Crystal, Symmetry, Method, Refractive index difference ne − no
Al₄SbP₃, #215, r2SCAN+D4, 0.000
MgTiIrGa, F-43m, GAM, 0.000
Li₄Hf₃TiRh₄Pb₄, #215, EV93, 0.000
Zr₄Au₄AlGa₃, #215, GGA-PBEsol, 0.000